First-principles data

[r²SCAN+rVV10] clean (110) facet of Mo, reaction Ru(tmm)(CO)3 → C7H5O3Ru* + H* (by C-H scission; Ru(tmm)(CO)3 = tricarbonyl(trimethylenemethane)ruthenium) at a full inhibitor layer of acetylacetone (enol) (bound by Hacac → C5H7O2* + ½ H2; 3.3 per nm²), 1.54 nm² supercell: atoms-in-molecules (AIM) charge of the reacting Mo atom at the transition state = 0.34 e, atoms-in-molecules (AIM) charge of the reacting C atom at the transition state = -0.47 e, atoms-in-molecules (AIM) charge of the reacting H atom at the transition state = -0.15 e